DFT results

compound	system	theory	remark	Rh 3d5/2 binding energy (referenced to the Fermi level, calibrated to one measured line) [eV]	Rh 3d5/2 chemical shift referenced to the substrate's own Rh 3d5/2 line [eV]	Rh 3d5/2 BE shift from the substrate line (initial-state part only) [eV]	ΔBE_final(Rh 3d5/2) vs. substrate peak [eV]
clean Rh(111)	surface Rh atom (bonded to 9 Rh, and to O of the adsorbate; 0.1 Å above the adsorbate-free surface's top heavy atom; one of 4 alike) beside reacted RuO4 (split into O3Ru (on Rh) and O (on Rh)), adsorption density 1.01 nm⁻²	r2SCAN ΔSCF on r2SCAN+rVV10 geometries	its lab check passed, but had no case like this; other products may be lower	307.19	-0.03	-0.13	0.10